Calculated properties

With r²SCAN+rVV10, we obtain for Pt(MeCp)Me3 adsorbed on β-Si3N4(0001) with 6.0 NH2 and 6.0 NH per nm² (adsorbed as the whole molecule, 0.67 per square nanometre) (remark: not checked against measurements) an adsorption energy (negative if bound) of -0.63 eV. Calculations on H2S adsorbed on GaAs(100)-(2×2), ending in As-S pairs (adsorbed as the whole molecule, 0.78 per square nanometre) with rev-vdW-DF2//r²SCAN+rVV10 (remark: not checked against measurements) yield an adsorption energy (negative if bound) of -0.35 eV. With RPBE//rev-vdW-DF2, we obtain for AlH2I on Al-terminated RuAl(100) (remark: the same calculation in rev-vdW-DF2 missed its lab check) an adsorption energy (negative if bound) of -2.03 eV and a formation energy (against Al(s), HI(g) and H2(g)) of -2.15 eV. Calculations on CH3CH2CH2CH3 on Si-terminated Mo3Si(110) with RPBE//rev-vdW-DF2 (remark: the same calculation in rev-vdW-DF2 missed its lab check) yield an adsorption energy (negative if bound) of 0.25 eV and a formation energy (against CH4(g) and H2(g)) of 2.63 eV. With rev-vdW-DF2//r²SCAN+rVV10, we obtain for MeSO3H adsorbed on amorphous SiO2 with 2.1 OSiMe3 and 2.1 OH per nm² (adsorbed as the whole molecule, 0.69 per square nanometre) (remark: not checked against measurements; distant slab atoms move, so it may depend on the cell's size; one small patch, and a learned potential made the glass; the surface is metastable, as it has a lower form) an adsorption energy (negative if bound) of -0.84 eV. Calculations on InMe3 adsorbed on bare cubic TaN(100), distorted (adsorbed as the whole molecule, 0.65 per square nanometre) with vdW-DF2 (remark: the same calculation in r2SCAN+rVV10 missed its lab check; the thin slab distorts; the surface is metastable, as it has a lower form; at best metastable, as a reacted form is lower in r2SCAN+rVV10) yield an adsorption energy (negative if bound) of -0.69 eV. With RPBE//rev-vdW-DF2, we obtain for O3(ads) on O-precovered Ru(0001) with an O areal density of 9.8 × 10^14 cm⁻² (slab area 1.02 × 10⁻¹⁴ cm² per cell) (remark: the same calculation in rev-vdW-DF2 missed its lab check on clean surfaces; an adsorbed state may be short-lived; it may split as it lands) an adsorption energy (negative if bound) of -1.53 eV. Calculations on ethanethiol on the bare InP(110) surface (adsorbed as the whole molecule, 0.68 per square nanometre) with RPBE-D3//r²SCAN+rVV10 (remark: the same calculation in r2SCAN+rVV10 missed its lab check) yield an adsorption energy (negative if bound) of -0.88 eV. Calculations on adsorbed HCHO on unpassivated Ge(100) with a p(2×2) buckled-dimer reconstruction (adsorbed as the whole molecule, 0.78 per square nanometre) with RPBE-D3//r²SCAN+rVV10 (remark: the same calculation in r2SCAN+rVV10 missed its lab check) yield an adsorption energy (negative if bound) of -0.76 eV. Calculations on HBr(ads) on bare monoclinic-phase ZrO2(-111) (adsorbed as the whole molecule, 0.75 per square nanometre) with RPA+rSE@PBEsol//r²SCAN+rVV10 (remark: not checked against measurements; at best metastable, as a reacted form is lower in r2SCAN+rVV10) yield an adsorption energy (negative if bound) of -0.49 eV. Calculations on atomic F adsorbed on fluorinated MgO(111), with 13.1 bridging F per nm² (coverage 1.09 per nm²) with rev-vdW-DF2//r²SCAN+rVV10 (remark: not checked against measurements; the gap nearly closes, so it's sensitive to the cell and method; a bond of the surface opens) yield an adsorption energy (negative if bound) of -1.38 eV and an adsorption energy (against half a free F2 molecule) of -0.20 eV. With RPBE-D3//r²SCAN+rVV10, we obtain for tricarbonyl(2,3-dimethylbutadiene)ruthenium adsorbed on hydroxylated anatase TiO2(001), with 4.7 terminal OH per nm² (adsorbed as the whole molecule, 0.78 per square nanometre) (remark: not checked against measurements; the real surface's reconstruction is left out) an adsorption energy (negative if bound) of -0.76 eV. Calculations on SiMeCl3 adsorbed on fluorinated monoclinic HfO2(-111), with 18.3 F per nm² (adsorbed as the whole molecule, 0.76 per square nanometre) with rev-vdW-DF2//r²SCAN+rVV10 (remark: not checked against measurements; the surface is metastable, as it has a lower form) yield an adsorption energy (negative if bound) of -0.41 eV. With RPBE//rev-vdW-DF2, we obtain for PF3/Rh(111) with 3.0 PF3 nm⁻² preadsorbed (slab area 1.01 × 10⁻¹⁴ cm² per cell) (remark: the same calculation in rev-vdW-DF2 missed its lab check on clean surfaces) an adsorption energy (negative if bound) of -1.17 eV and a change in adsorption energy from the clean surface (positive if weaker) of 0.03 eV. Calculations on BuNH2 adsorbed on diamond(100)-(2×1), with one H on each dimer atom (adsorbed as the whole molecule, 0.99 per square nanometre) with HSE06-D3//r²SCAN+rVV10 (remark: not checked against measurements) yield an adsorption energy (negative if bound) of -0.43 eV. With ωB97M-V//r²SCAN+rVV10, we obtain for CoCp(CO)2 adsorbed on Si(100)-(2×1), with one OH and one H on each dimer, and every OH on the same side of the row (adsorbed as the whole molecule, 0.85 per square nanometre) (remark: not checked against measurements) an adsorption energy (negative if bound) of -0.60 eV. With ωB97M-V//r²SCAN+rVV10, we obtain for BuNH2 adsorbed on amorphous Si2N2O with 1.7 NH2, 3.4 OH and 3.4 NH per nm² (adsorbed as the whole molecule, 0.85 per square nanometre) (remark: not checked against measurements; one small patch, and a learned potential made the glass; the surface is metastable, as it has a lower form) an adsorption energy (negative if bound) of -0.87 eV. With rev-vdW-DF2, we obtain for H2O/Ni(111), clean surface (adsorbed as the whole molecule, 1.20 per square nanometre) (remark: the same calculation in r2SCAN+rVV10 missed its lab check) an adsorption energy (negative if bound) of -0.44 eV. With RPBE//rev-vdW-DF2, we obtain for AlCl adsorbed on Mo(111) (remark: the same calculation in rev-vdW-DF2 missed its lab check; some starts fell apart, so it may be short-lived) an adsorption energy (negative if bound) of -3.05 eV and a formation energy (against Al(s), HCl(g) and H2(g)) of -2.71 eV. With HSE06-D3//r²SCAN+rVV10, we obtain for (1,5-cyclooctadiene)(ethylcyclopentadienyl)iridium adsorbed on hydroxylated α-Al2O3(0001), with 15.3 bridging OH per nm² (adsorbed as the whole molecule, 0.73 per square nanometre) (remark: not checked against measurements) an adsorption energy (negative if bound) of -1.14 eV. Calculations on Ir(MeCp)(cod) adsorbed on Ir(211) (cod: 1,5-cyclooctadiene) with rev-vdW-DF2 (remark: this method missed its lab check) yield an adsorption energy (negative if bound) of -4.37 eV and a formation energy (against Ir(s), CH4(g) and H2(g)) of 10.42 eV. With RPBE-D3//r²SCAN+rVV10, we obtain for pyridine adsorbed on Si0.5Ge0.5(100)-(2×1), with one H on each dimer atom (adsorbed as the whole molecule, 0.82 per square nanometre) (remark: not checked against measurements; one random arrangement of the alloy) an adsorption energy (negative if bound) of -0.29 eV. With r²SCAN+rVV10, we obtain for BuOH adsorbed on bare TiN(100) (adsorbed as the whole molecule, 0.86 per square nanometre) (remark: this method missed its lab check) an adsorption energy (negative if bound) of -1.11 eV. Calculations on Sn(NMe2)4 adsorbed on a free monolayer of MoS2 (coverage 0.72 per nm², intact) with ωB97M-V//r²SCAN+rVV10 (remark: not checked against measurements) yield an adsorption energy (negative if bound) of -0.93 eV. With r²SCAN+rVV10, we obtain for atomic F adsorbed on bare amorphous InGaZnO4 (at an adsorbate coverage of 0.86 per square nanometre) (remark: not checked against measurements; one small patch, and a learned potential made the glass) an adsorption energy (negative if bound) of -2.83 eV and an adsorption energy (against half a free F2 molecule) of -1.96 eV. With HSE06-D3//r²SCAN+rVV10, we obtain for GaEt3 adsorbed on hydroxylated β-Ga2O3(010), with 5.8 terminal OH and 5.8 bridging OH per nm² (adsorbed as the whole molecule, 0.73 per square nanometre) (remark: not checked against measurements) an adsorption energy (negative if bound) of -1.26 eV. With r²SCAN+rVV10//rev-vdW-DF2, we obtain for atomic Cl adsorbed on Si-terminated PtSi(011) (axes b < a < c) (remark: the same calculation in rev-vdW-DF2 missed its lab check) an adsorption energy (negative if bound) of -4.00 eV and a formation energy (against HCl(g) and H2(g)) of -1.73 eV. With rev-vdW-DF2//r²SCAN+rVV10, we obtain for AlMe2(OiPr) adsorbed on 4H-SiC(0001), with one OH on each top Si atom (adsorbed as the whole molecule, 1.02 per square nanometre) (remark: not checked against measurements; an idealized termination; counts from the monomer, though the vapour can be largely dimers) an adsorption energy (negative if bound) of -1.27 eV. With rev-vdW-DF2, we obtain for MoO2Cl2 adsorbed on Si-terminated tetragonal MoSi2(112) precovered with 16.9 Si per nm² (1.24 nm² cell) (remark: this method missed its lab check on clean surfaces; the surface itself rearranges; the layer rearranges into a lower form than its reference; the layer has a lower arrangement that the search missed) an adsorption energy (negative if bound) of -2.29 eV. With rev-vdW-DF2, we obtain for C2H4 on Si-terminated NiSi2(111) (remark: this method missed its lab check) an adsorption energy (negative if bound) of -1.13 eV and a formation energy (against CH4(g) and H2(g)) of 1.22 eV. Calculations on Sn(NMe2)4 adsorbed on hydroxylated bixbyite Y2O3(111), with 3.1 bridging OH per nm² (coverage 0.52 per nm², intact) with RPBE-D3//r²SCAN+rVV10 (remark: not checked against measurements) yield an adsorption energy (negative if bound) of -1.80 eV.